r2SCAN meta-GGA predicts that a complex of gallium-site hafnium and a hydrogen interstitial defect in β-Ga2O3 in C2/m, #12 (Ga site (6 × O, 1.94–2.07 Å), q = 0) has a net atomic charge from Bader analysis for one Ga atom 3.0 Å from the center of the defect of 1.90 e, an average partial charge from Bader analysis of 2 oxygen atoms 3.1 Å away from the defect center of -1.33 e, a net atomic charge from Bader analysis for one Ga atom 3.5 Å from the center of the defect of 2.00 e, an average partial charge from Bader analysis of 2 oxygen atoms 3.5 Å away from the defect center of -1.31 e, a net atomic charge from Bader analysis for one Ga atom 3.9 Å from the center of the defect of 2.00 e and a net atomic charge from Bader analysis for one Ga atom 4.2 Å from the center of the defect of 1.99 e.